Simulation summary

- VPt (space group P4/mmm): DFT-PBEsol lowest optical phonon frequency at Γ (imaginary shown as negative) 176.7 cm⁻¹, average linear thermal expansion coefficient at 300 K 7.804 ppm/°C, CTE perpendicular to c at 300 K 7.026 ppm/°C, linear thermal expansion coefficient parallel to the c axis at 300 K 9.360 ppm/°C, Grüneisen constant γ at 300 K 2.211
- Be2HgSSe2 (space group P3m1): PET-MAD-S 1.6 (machine-learned potential) lowest optical phonon frequency at Γ (imaginary shown as negative) 36.23 cm⁻¹
- ordered MgS0.8Se0.2 (space group C2/m): DFT-r2SCAN lowest optical phonon frequency at Γ (imaginary shown as negative) 114.5 cm⁻¹
- Ag2Ba2SeTeF2 (space group P4mm), +3% biaxial strain in the (100) plane: DFT-PBEsol lowest optical phonon frequency at Γ (imaginary shown as negative) 37.62 cm⁻¹
- gray Se: MACE-MPA-0+D3(BJ) (machine-learned potential) lowest optical phonon frequency at Γ (imaginary shown as negative) 84.13 cm⁻¹
- GaAgTi (space group P4/nmm): DFT-PBEsol lowest optical phonon frequency at Γ (imaginary shown as negative) 63.48 cm⁻¹, ρph(300 K) in the ab plane 40.47 micro-ohm cm, phonon-induced electrical resistivity in the c direction at 300 K 69.79 micro-ohm cm, λ 0.616, electron MFP at 300 K 3.738 nm
- TlGaMgSe2Te2 (space group C2): PET-MAD-S 1.6 (machine-learned potential) lowest optical phonon frequency at Γ (imaginary shown as negative) 54.60 cm⁻¹
- RuTi2Si2 (space group Immm), -0.8% biaxial strain in the (001) plane: PET-OMat-S (machine-learned potential) lowest optical phonon frequency at Γ (imaginary shown as negative) 143.2 cm⁻¹